rev-vdW-DF2 gives Sc2BiSe [R-3m] a Debye temperature from elastic constants of 284.5 K.
PBEsol predicts that AsIn₄P₃ [P3m1] has a Debye temperature from elastic constants of 275.6 K.